4H-SiC [P63mc], B on Si's site next to interstitial F, 4H polytype, charge -1, spin 1/2, on the quasi-cubic site of Si, about C1 symmetry, nucleus: C with 4 Si at 1.88 to 1.91 Å, 3.31 Å from the atom with the most spin by r2SCAN on HSE06 geometries (remark: this charge is never the stable one; in a test radical the isotropic part was over 25% off the all-electron value) -> isotropic ¹³C hyperfine coupling a 25.6 MHz, axial ¹³C hyperfine coupling b (A∥ = a + 2b) 2.73 MHz
C [Fd-3m], Be on C's site next to Sn on C's site, charge -1, spin 1/2, about C3v symmetry, nucleus: C with 4 C at 1.54 Å, 3.95 Å from the atom with the most spin by DD-PBE0 on HSE06 geometries -> isotropic ¹³C hyperfine coupling a 13.8 MHz, axial ¹³C hyperfine coupling b (A∥ = a + 2b) 0.20 MHz, net spin on the atom (in its Voronoi cell) 0.003 electrons